{"compound": "ordered In₀.₇₅Al₀.₂₅P₀.₇₅As₀.₂₅", "space_group": "Aem2", "system": "under uniaxial strain of -0.5% in the [010] direction", "method": "DFT (PBEsol)", "distance from In to its farthest first-shell neighbor [Å]": 2.621, "mean transverse strain ε_trans [%]": 0.139}
{"compound": "ordered YSc₀.₅In₀.₅N₂", "space_group": "C2/m", "system": "under uniaxial strain of +1.2% in the [001] direction", "method": "DFT (PBEsol)", "distance from In to its farthest first-shell neighbor [Å]": 2.434, "mean transverse strain ε_trans [%]": -0.284}
{"compound": "In₂GaAsSb₂", "space_group": "Imm2", "system": "biaxial ε_∥ = +1.2%, (010) plane", "method": "DFT (r2SCAN)", "distance from In to its farthest first-shell neighbor [Å]": 2.843, "strain perpendicular to the (010) plane [%]": -0.692}
{"compound": "In6Ga2Te7S", "space_group": "Amm2", "system": "at 2 GPa", "method": "DFT (r2SCAN)", "distance from In to its farthest first-shell neighbor [Å]": 3.567, "ΔV/V [%]": -6.997}
{"compound": "Cu₂In₃", "space_group": "C2/m", "system": "P = 2.5 GPa", "method": "DFT (r2SCAN)", "distance from In to its farthest first-shell neighbor [Å]": 2.741, "ΔV/V [%]": -3.467}
{"compound": "InCuO", "space_group": "Cmme", "system": "P = 10 GPa", "method": "DFT (PBEsol)", "distance from In to its farthest first-shell neighbor [Å]": 2.266, "ΔV/V [%]": -18.57}
{"compound": "In₅Sn", "space_group": "C2/m", "system": "biaxial ε_∥ = +1.5%, (010) plane", "method": "DFT (PBEsol)", "distance from In to its farthest first-shell neighbor [Å]": 3.487, "strain perpendicular to the (010) plane [%]": -2.106}
{"compound": "ordered Sc₀.₂₅In₀.₅Ga₀.₂₅N", "space_group": "Cmmm", "method": "DFT (PBE)", "distance from In to its farthest first-shell neighbor [Å]": 2.303}
{"compound": "In₂Ga₃AlP₆", "space_group": "Cm", "system": "under uniaxial strain of -3% in the [010] direction", "method": "DFT (PBEsol)", "distance from In to its farthest first-shell neighbor [Å]": 2.536, "mean transverse strain ε_trans [%]": 0.717}
{"compound": "ordered In₀.₂₅Al₀.₇₅As", "space_group": "Cm", "system": "under uniaxial strain of -2% in the [001] direction", "method": "DFT (PBEsol)", "distance from In to its farthest first-shell neighbor [Å]": 2.623, "mean transverse strain ε_trans [%]": 0.544}
{"compound": "Ag2In2Sn", "space_group": "Cm", "system": "+1% biaxial strain in the (100) plane", "method": "DFT (PBEsol)", "distance from In to its farthest first-shell neighbor [Å]": 3.372, "strain perpendicular to the (100) plane [%]": -2.406}
{"compound": "ScAlIn2N4", "space_group": "P2/m", "system": "-2% biaxial strain in the (001) plane", "method": "DFT (PBE)", "distance from In to its farthest first-shell neighbor [Å]": 2.368, "strain perpendicular to the (001) plane [%]": 1.082}
{"compound": "ordered In₀.₅Ga₀.₅P₀.₅As₀.₅", "space_group": "Pmm2", "system": "biaxial ε_∥ = -0.75%, (001) plane", "method": "DFT (PBE)", "distance from In to its farthest first-shell neighbor [Å]": 2.629, "strain perpendicular to the (001) plane [%]": 0.698}
{"compound": "TiInN₂", "space_group": "C2/m", "system": "under uniaxial strain of +1% in the [010] direction", "method": "DFT (PBE)", "distance from In to its farthest first-shell neighbor [Å]": 2.385, "mean transverse strain ε_trans [%]": -0.293}
{"compound": "AuIn2Sb2", "space_group": "P-1", "system": "-0.75% biaxial strain in the (001) plane", "method": "DFT (PBEsol)", "distance from In to its farthest first-shell neighbor [Å]": 3.741, "strain perpendicular to the (001) plane [%]": 0.517}
{"compound": "InGaAlAs3", "space_group": "Imm2", "method": "DFT (PBE)", "distance from In to its farthest first-shell neighbor [Å]": 2.643}